With MACE-MPA-0 (machine-learned potential), we obtain for the (010) surface of FePd2Ni6 in #12 (slab thickness = 7.1 Å) a surface energy of 2.21 J/m2. Calculations on the (001) surface of ZrPtGe in #62 (slab thickness = 7.7 Å) with LDA (remark: doubtful: it includes the strain energy of another functional's geometry) yield a surface energy of 2.50 J/m2. Calculations on the (010) surface of Zr3TiVN5 in Imm2 (4.4 Å film) with MACE-MPA-0 (machine-learned potential) (remark: not the ground state) yield a surface energy of 1.33 J/m2. With r²SCAN+SOC, we obtain for the (001) surface of Ti4PdS8 in #119 (slab thickness = 9.9 Å) (remark: doubtful: it includes the strain energy of another functional's geometry) a surface energy of 0.36 J/m2. Calculations on the (10-11) surface of MgZr2 in C2/m (13.7 Å film) with SevenNet-l3i5 (machine-learned potential) yield a surface energy of 0.88 J/m2. With r2SCAN, we obtain for the (001) surface of TaPd2 in #139 (slab thickness = 4.2 Å) a surface energy of 2.21 J/m2. With r2SCAN, we obtain for the (010) surface of Ga3AlAs2Sb2 in Cm (8.4 Å film) a surface energy of 0.57 J/m2. Calculations on the (110) surface of TiCo2Al3 in #123 (slab thickness = 7.9 Å) with HSE06 (remark: doubtful: it includes the strain energy of another functional's geometry) yield a surface energy of 1.62 J/m2. With HSE06, we obtain for the (010) surface of Ta6W5Mo in #71 (slab thickness = 20.4 Å) (remark: doubtful: it includes the strain energy of another functional's geometry) a surface energy of 3.16 J/m2. With r2SCAN, we obtain for the (010) surface of wolframite-type MgMoO4 (slab thickness = 5.7 Å) a surface energy of 0.56 J/m2. Calculations on the (10-10) surface of Sr3PdSn3Bi2 in #189 (slab thickness = 21.2 Å) with r²SCAN+SOC (remark: doubtful: it includes the strain energy of another functional's geometry) yield a surface energy of 0.36 J/m2. Calculations on the (001) surface of Mn4GeS8 in #216 (slab thickness = 9.3 Å) with SevenNet-0 (machine-learned potential) yield a surface energy of 0.15 J/m2. Calculations on the (101) surface of Rb2TeO2F4 in #87 (slab thickness = 20.4 Å) with PBEsol yield a surface energy of 0.10 J/m2. With r²SCAN+rVV10, we obtain for the (001) surface of CrIr2 in #63 (slab thickness = 10.6 Å) a surface energy of 3.20 J/m2. Calculations on the (11-20) surface of CoRhF6 in #148 (slab thickness = 5.0 Å) with PBEsol yield a surface energy of 0.83 J/m2. Calculations on the (010) surface of SrAgAl2Si in #44 (slab thickness = 6.6 Å) with PBEsol yield a surface energy of 1.01 J/m2.